DFT results

PBEsol predicts that an α-PbO2-type (TiO2)_8 cell with 1 × Mg_Ti and 1 × V_O (lowest-energy config. found, stress σ = 0) (remark: the same calculation in r2SCAN+rVV10 missed its lab check; these methods wrongly put other TiO2 phases below rutile; the α-PbO2-type cell's phonons weren't tested) has an E_rel (rutile reference) of 7.4 meV per formula unit.

r2SCAN+rVV10 predicts that anatase TiO2 with 1 Ba for Ti and 2 interstitial H in 8 formula units (lowest arrangement found, stress-free) (remark: this method missed its lab check; the rutile cell is partly reconstructed; these methods wrongly put other TiO2 phases below rutile) has an E_rel (rutile reference) of -93.4 meV per formula unit.

HSE06 on r2SCAN+rVV10 geometries predicts that anatase TiO2 with 1 Y for Ti and 1 F for O in 8 formula units (lowest arrangement found, stress-free) (remark: the same calculation in r2SCAN+rVV10 missed its lab check; these methods wrongly put other TiO2 phases below rutile) has an E_rel (rutile reference) of -109.9 meV per formula unit.

HSE06 on r2SCAN+rVV10 geometries gives the anatase polymorph of TiO2 with substitution of 2 Ti by V and 2 O by N in every 8 formula units (lowest-energy config. found, stress σ = 0) (remark: the same calculation in r2SCAN+rVV10 missed its lab check; these methods wrongly put other TiO2 phases below rutile) an E_rel (rutile reference) of -102.0 meV per formula unit.

HSE06 on r2SCAN+rVV10 geometries gives anatase-phase TiO2 with 1 Bi substituted for Ti and 1 H inserted interstitially in a cell of 8 formula units (lowest-energy config. found, stress σ = 0) (remark: the same calculation in r2SCAN+rVV10 missed its lab check; these methods wrongly put other TiO2 phases below rutile) an E_rel (rutile reference) of -75.0 meV per formula unit.

HSE06 on r2SCAN+rVV10 geometries predicts that an anatase cell of 8 TiO2 units in which indium replaces 1 of the titanium atoms and chlorine replaces 1 of the oxygen atoms (lowest-energy config. found, stress σ = 0) (remark: the same calculation in r2SCAN+rVV10 missed its lab check; functionals give different forms of the anatase cell; these methods wrongly put other TiO2 phases below rutile) has an E_rel (rutile reference) of 11.5 meV per formula unit.

LDA predicts that a cell of 8 TiO2 units in the α-PbO2 structure with 2 Ti exchanged for In and 2 O for F (lowest-energy config. found, stress σ = 0) (remark: the same calculation in r2SCAN+rVV10 missed its lab check; these methods wrongly put other TiO2 phases below rutile; the α-PbO2-type cell's phonons weren't tested) has an E_rel (rutile reference) of -40.2 meV per formula unit.

r2SCAN+rVV10 predicts that Ti-site co-substituted α-PbO2-type TiO2 (4 Ga + 4 Ta, 8-f.u. cell) (lowest-energy config. found, stress σ = 0) (remark: this method missed its lab check; these methods wrongly put other TiO2 phases below rutile; the α-PbO2-type cell's phonons weren't tested) has an E_rel (rutile reference) of -106.8 meV per formula unit.

PBEsol gives α-PbO2-type TiO2 with 1 Sn for Ti in 16 formula units (stress-free) (remark: the same calculation in r2SCAN+rVV10 missed its lab check; these methods wrongly put other TiO2 phases below rutile; the α-PbO2-type cell's phonons weren't tested) an E_rel (rutile reference) of -25.8 meV per formula unit.

PBEsol predicts that baddeleyite-type TiO2 (at zero stress) (remark: not checked against measurements; the baddeleyite-type cell is probably only metastable; these methods wrongly put other TiO2 phases below rutile; the baddeleyite-type cell's phonons weren't tested) has an E_rel (rutile reference) of 13.9 meV per formula unit.

PBEsol predicts that Te-doped brookite TiO2 (1 Te on Ti sites per 8 f.u.) (at zero stress) (remark: the same calculation in r2SCAN+rVV10 missed its lab check; these methods wrongly put other TiO2 phases below rutile; the brookite cell's phonons weren't tested) has an E_rel (rutile reference) of -33.3 meV per formula unit.

LDA gives indium- and tungsten-doped TiO2 anatase (2 In and 1 W in place of titanium in 8 formula units) (lowest-energy config. found, stress σ = 0) (remark: the same calculation in r2SCAN+rVV10 missed its lab check; these methods wrongly put other TiO2 phases below rutile) an E_rel (rutile reference) of 18.2 meV per formula unit.

PBEsol predicts that Ti-site-substituted TiO2 of α-PbO2 type containing 1 Sn per 8-formula-unit cell (at zero stress) (remark: the same calculation in r2SCAN+rVV10 missed its lab check; these methods wrongly put other TiO2 phases below rutile; the α-PbO2-type cell's phonons weren't tested) has an E_rel (rutile reference) of -28.5 meV per formula unit.

PBEsol gives Pb-doped, O-deficient anatase TiO2 (1 Pb_Ti + 1 V_O in 8 f.u.) (lowest-energy config. found, stress σ = 0) (remark: the same calculation in r2SCAN+rVV10 missed its lab check; the rutile cell is partly reconstructed; the anatase cell is partly reconstructed; these methods wrongly put other TiO2 phases below rutile) an E_rel (rutile reference) of -42.7 meV per formula unit.

r2SCAN+rVV10 gives the anatase polymorph of TiO2 with substitution of 1 Ti by V and 1 O by N in every 8 formula units (lowest-energy config. found, stress σ = 0) (remark: this method missed its lab check; these methods wrongly put other TiO2 phases below rutile) an E_rel (rutile reference) of 3.9 meV per formula unit.

PBEsol predicts that zinc- and tantalum-doped TiO2 anatase (1 Zn and 2 Ta in place of titanium in 8 formula units) (lowest-energy config. found, stress σ = 0) (remark: the same calculation in r2SCAN+rVV10 missed its lab check; these methods wrongly put other TiO2 phases below rutile) has an E_rel (rutile reference) of -30.8 meV per formula unit.